{"formula": "Mo", "sg": "Im-3m", "case": "randomly placed Ag atoms on Mo sites, 6.0 per 100 lattice sites, atoms at rest, averaged over directions", "xc": "PBEsol + Kubo-Greenwood", "residual electrical resistivity [uOhm cm]": 36.9, "specific residual resistivity of the defects ρ0/c [μΩ cm per % of sites]": 6.1}